crystal  space group  case  method  theoretical direct band gap [eV]  measured
half-Heusler niobium iron antimonide  -  -  GW (G0W0@PBE)  0.854  -
GaAlN₂ (gallium aluminum nitride)  P4/mmm  +2.4% biaxial strain in the (001) plane  HSE06@PBE  2.845  -
LiZnPS4  I-4  -  DFT-PBEsol  3.029  -
RbTlO₂ (rubidium thallium oxide)  R3̄m  -  PBE0@PBE  2.878  -
α-beryllium sulfate  -  -  optB86b-vdW  7.171  -
zinc blende ZnS  F4̄3m  +2% biaxial strain in the (001) plane  mBJ  3.643  unstrained ZnS (sphalerite, F-43m): band gap = 3.6 eV (at Γ)
BeHgS₂ (beryllium mercury sulfide)  P4̄m2  -  GLLB-SC  2.249  -
BaHgO₂ (barium mercury oxide)  R3̄m  -0.5% biaxial strain in the (0001) plane  revPBE  2.933  -